Computed values

RPBE on r2SCAN+rVV10 geometries run on shorted metal-ferroelectric-metal structure of Pca2_1 Hf₀.₅Zr₀.₅O₂(111) with Ru(0001) as top and bottom electrodes, film 6 cation planes thick, ordered alloying, hcp Ru at the film's in-plane lattice constant, sharp monodomain, cubic fluorite reference for P, W monolayer substituting the top electrode's film-side first plane, polarization pointing from the bottom interface toward the top (remark: not checked against measurements; the film became distorted at an interface) finished: out-of-plane electric field E_z inside the film (negative if antiparallel to P) = -3.1 MV/cm
PBEsol on r2SCAN+rVV10 geometries run on a shorted capacitor of tetragonal (P4mm) PbZr0.5Ti0.5O3 (001) between Au(001) electrodes, 16 cation planes thick, ending in (Zr,Ti)O2 below and PbO above, ordered alloy, fcc Au strained to fit the film, abrupt single-domain model, polarized toward the top interface (remark: not checked against measurements; sensitive to the k-mesh) finished: out-of-plane electric field E_z inside the film (negative if antiparallel to P) = -3.1 MV/cm
PBEsol on r2SCAN+rVV10 geometries run on short-circuited TiN(111)/Al₀.₈₆B₀.₁₄N(0001)/TiN(111) capacitor with a wurtzite film and Ti-terminated electrodes, t = 8 cation layers, cation-ordered alloy (minority species in zigzag chains), TiN (B1) strained to lattice-match the film, monodomain state (remark: not checked against measurements; an interface reacted) finished: out-of-plane electric field E_z inside the film (negative if antiparallel to P) = 2.3 MV/cm
PBEsol on r2SCAN+rVV10 geometries run on slab of hexagonal wurtzite Zn₀.₆₇Mg₀.₃₃O(0001) in contact on both sides with the W-terminated surface of short-circuited WN(0001) electrodes, film of 8 cation planes, ordered alloy, rarer cation arranged in zigzag chains, WN in the NiAs structure strained in-plane to the film, one polarization domain (remark: not checked against measurements; an interface reacted; carriers spilled into the film in r2SCAN+rVV10, so barriers and fields reflect a pinned band edge, not the interface) finished: out-of-plane electric field E_z inside the film (negative if antiparallel to P) = -0.9 MV/cm
LDA on r2SCAN+rVV10 geometries run on polar o-phase (Pca21) Hf₀.₅Zr₀.₅O₂ (001) layer between two grounded Si-terminated CoSi₂ (001) contacts, 8 cation planes thick, ordered alloy, fluorite-type CoSi2 strained to fit the film, abrupt single-domain model, polarization counted from cubic fluorite, with 1/2 F added for each outermost cation at its top interface, polarized away from the top interface (remark: not checked against measurements; the electrode is strained by up to 5.1%; an electrode reconstructed) finished: out-of-plane electric field E_z inside the film (negative if antiparallel to P) = 0.3 MV/cm
LDA on r2SCAN+rVV10 geometries run on short-circuited TiN(111)/Al₀.₆₇Sc₀.₃₃N(0001)/TiN(111) capacitor with a wurtzite film and Ti-terminated electrodes, 8 cation planes thick, ordered alloy with zigzag chains of the rarer cation, rock-salt TiN strained to fit the film, abrupt single-domain model, with 1/3 H added for each outermost cation at its top interface, polarized away from the top interface (remark: not checked against measurements; the electrode is strained by up to 5.6%) finished: out-of-plane electric field E_z inside the film (negative if antiparallel to P) = 5.2 MV/cm
TASK on r2SCAN+rVV10 geometries run on short-circuited TiN(111)/AlN(0001)/TiN(111) capacitor with a wurtzite film and Ti-terminated electrodes, 8 cation planes thick, rock-salt TiN strained to fit the film, abrupt single-domain model, with 1/3 N removed for each outermost cation at its top interface, polarized toward the top interface (remark: not checked against measurements; sensitive to spin) finished: out-of-plane electric field E_z inside the film (negative if antiparallel to P) = -0.6 MV/cm
PBEsol on r2SCAN+rVV10 geometries run on tetragonal P4mm BaTiO₃(001) ferroelectric capacitor with Pt(001) electrodes under short-circuit boundary conditions, 17 cation planes thick, ending in BaO, fcc Pt strained to fit the film, abrupt single-domain model, with Ca in place of all the outermost cations at its top interface, polarized away from the top interface, reached by spontaneous reversal from the opposite polarity (remark: not checked against measurements) finished: out-of-plane electric field E_z inside the film (negative if antiparallel to P) = 0.6 MV/cm
r2SCAN+rVV10 run on a shorted capacitor of tetragonal (P4mm) PbTiO3 (001) between Ag(001) electrodes, 16 cation planes thick, ending in TiO2 below and PbO above, fcc Ag strained to fit the film, abrupt single-domain model, polarized toward the top interface (remark: not checked against measurements; the electrode is strained by up to 5.0%; sensitive to the k-mesh; a band edge is near the Fermi level in r2SCAN+rVV10, so carriers may spill into the film) finished: out-of-plane electric field E_z inside the film (negative if antiparallel to P) = -3.0 MV/cm
r2SCAN+rVV10 run on a shorted capacitor of wurtzite Al0.67Sc0.33N (0001) between Mo(110) electrodes, 8 cation planes thick, ordered alloy with zigzag chains of the rarer cation, bcc Mo strained to fit the film, single domain, with 1/3 O added for each outermost cation at its top interface, polarized away from the top interface (remark: not checked against measurements; an interface reacted) finished: out-of-plane electric field E_z inside the film (negative if antiparallel to P) = 0.0 MV/cm
RPBE on r2SCAN+rVV10 geometries run on short-circuited TiN(111)/Pca2_1-Hf₀.₅Zr₀.₅O₂(001)/TiN(111) heterostructure with each electrode terminated by its Ti plane, cation-ordered alloy, 8 cation planes thick, rocksalt TiN coherently strained to the film, sharp interfaces, no domain walls, P with respect to cubic fluorite, hydrogen excess of 1/2 per outermost cation at the upper interface, P away from that interface (remark: not checked against measurements; the film became distorted at an interface) finished: out-of-plane electric field E_z inside the film (negative if antiparallel to P) = -3.1 MV/cm
LDA on r2SCAN+rVV10 geometries run on shorted metal-ferroelectric-metal structure of Pca2_1 HfO₂(001) with W(110) as top and bottom electrodes, thickness 8 cation planes, bcc W matched in-plane to the film, ideal abrupt single-domain model, P measured from the cubic fluorite reference, per outermost cation at the top interface 1/2 O taken out and 1/2 N put in, P directed at the top interface (remark: not checked against measurements) finished: out-of-plane electric field E_z inside the film (negative if antiparallel to P) = -1.6 MV/cm